DFT results

## Ba$_4$Zn$_3$AgGe$_4$ (I$\bar{4}$2m, tetragonal)
HSEsol results
calculated band gap: 0.00 eV

## HfIn$_2$Zn (I$\bar{4}$m2, tetragonal)
PBEsol results
calculated band gap: 0.00 eV

## ScHBrI (P6$_3$mc, hexagonal)
HSE06+D3 results
calculated band gap: 3.20 eV

## CsIn$_5$Bi$_2$ (P3m1, trigonal), on the lattice of CsNa5Bi2
HSE06 results
calculated band gap: 0.00 eV

## SrNi$_2$Si$_2$ (I4/mmm, tetragonal), -3.6% biaxial strain in the (001) plane
HSE12s results
calculated band gap: 0.00 eV

## CaHSCl (P6$_3$mc, hexagonal)
HSE06 results
calculated band gap: 5.29 eV

## TaMnPt$_2$ (Fmmm, orthorhombic)
HSE06 results
calculated band gap: 0.00 eV

## Hg2ZnSeTe2 (Imm2), at 3 GPa
PBEsol0 results
calculated band gap: 1.01 eV

## YCuSnSe$_2$S (Cc, monoclinic), -1.2% biaxial strain in the (100) plane
B3LYP results
calculated band gap: 2.49 eV

## Zn2PtAg (P4/mmm)
PBEsol results
calculated band gap: 0.00 eV

## ordered Sc$_{0.8}$Ga$_{0.2}$N (Immm, orthorhombic)
HSE06 results
calculated band gap: 1.46 eV

## Ga2Al2PN3 (Pmm2)
AM05 results
calculated band gap: 0.00 eV